First-principles data

According to r2SCAN, NaZn(CO<sub>3</sub>)(OH) (space group Pc) has a rms displacement at 298 K (O, a) of 0.137 Å, a rms displacement at 298 K (O, b) of 0.111 Å and a rms displacement at 298 K (O, c) of 0.108 Å.
According to r2SCAN with HSE06 band edges, a Cu<sub>Mg</sub> center in MgS (space group F-43m) (growth conditions giving the lowest defect formation energy) has a formation energy with Fermi level at valence band top (charge +3) of 0.88 eV and a formation energy with Fermi level at valence band top (charge +2) of 0.38 eV.
According to r2SCAN, Y<sub>2</sub>Pt<sub>2</sub>Al<sub>3</sub> (space group C2/m) has a field gradient Vzz (Pt) of 6.41 ×10²¹ V/m² and a field gradient's asymmetry (Pt) of 0.41.
At the r2SCAN level, CaPtGeSi<sub>2</sub> (space group I4mm) shows a field gradient Vzz (Pt) of -4.58 ×10²¹ V/m² and a field gradient's asymmetry (Pt) of 0.00.
According to r2SCAN, Ca<sub>8</sub>MgAu<sub>2</sub> (space group C2/m) has a field gradient Vzz (Au) of -4.92 ×10²¹ V/m² and a field gradient's asymmetry (Au) of 0.27.
At the r2SCAN + SOC level, Sc<sub>3</sub>MnFe<sub>8</sub> (space group R3m) shows an orbital moments (spins along c, Mn) of 0.003 μB and an orbital moments (spins along a, Mn) of 0.003 μB.
According to r2SCAN, MoO<sub>3</sub> (space group Pc) has a hole polaron mass of 7.4 m_e.
At the r2SCAN + SOC level, CsCrGe<sub>2</sub>Br<sub>8</sub> (space group P-3) shows a magnetic anisotropy constant of -0.020 MJ/m³ and a magnetic anisotropy energy of -0.046 meV per magnetic atom.